Simulation summary

trigonal Zr<sub>3</sub>Mo<sub>3</sub>CN<sub>5</sub> (P3m1, #156)
functional: MACE-MPA-0 (machine-learned potential)
E<sub>f</sub>: -0.9 eV atom⁻¹

rhombohedral Cd<sub>2</sub>SnGeO<sub>6</sub> (R3, #146)
functional: PBEsol
remark: doubtful: it includes the strain energy of another functional's geometry
E<sub>f</sub>: -1.5 eV atom⁻¹

hexagonal MoReSe<sub>4</sub> (P-6m2, #187)
functional: rev-vdW-DF2
E<sub>f</sub>: -0.4 eV atom⁻¹

orthorhombic ScBN<sub>2</sub> (Amm2, #38)
functional: MACE-MPA-0 (machine-learned potential)
remark: doubtful: it includes the strain energy of another functional's geometry
E<sub>f</sub>: -0.7 eV atom⁻¹